* AlN, (10-10)-oriented surface, 13.5 Å film: GGA-PBEsol average nearest-neighbor distance 1.850 Å, distance between the top and bottom atomic planes of the slab 11.60 Å, shortest interatomic distance 1.768 Å
* tetragonal ZrGeO4 (space group I41/a, #88), (001)-oriented surface, 10.5 Å film: r²SCAN average nearest-neighbor distance 1.832 Å, distance between the top and bottom atomic planes of the slab 9.725 Å, shortest interatomic distance 1.774 Å
* rhombohedral In4GaAs2Sb3 (space group R3m, #160), (11-20)-oriented surface, 8.9 Å film: GGA-PBEsol average nearest-neighbor distance 2.669 Å, distance between the top and bottom atomic planes of the slab 7.723 Å, shortest interatomic distance 2.617 Å
* tetrataenite (NiFe), (110)-oriented surface, 10.5 Å film: GGA-PBEsol average nearest-neighbor distance 2.448 Å, distance between the top and bottom atomic planes of the slab 8.716 Å, shortest interatomic distance 2.427 Å
* eta-AuSn4 (space group Ccce, #68), (001)-oriented surface, 13.3 Å film: GGA-PBE average nearest-neighbor distance 2.838 Å, distance between the top and bottom atomic planes of the slab 12.25 Å, shortest interatomic distance 2.754 Å
* CoFe, film with its surfaces parallel to the (110) planes, about 12 Å thick, with Ru for the outermost Fe: GGA-PBE average nearest-neighbor distance 2.440 Å, vertical height h between the lowest and highest atoms 10.36 Å, shortest interatomic distance between a substituted site and the remainder of the film 2.475 Å
* monoclinic MoAg (space group P21/m, #11), (010)-oriented surface, 6.1 Å film: GGA-PBEsol average nearest-neighbor distance 2.537 Å, distance between the top and bottom atomic planes of the slab 4.292 Å, shortest interatomic distance 2.377 Å
* orthorhombic RhGe (space group Pnma, #62), (100)-oriented surface, 5.7 Å film: GGA-PBE average nearest-neighbor distance 2.444 Å, distance between the top and bottom atomic planes of the slab 4.899 Å, shortest interatomic distance 2.433 Å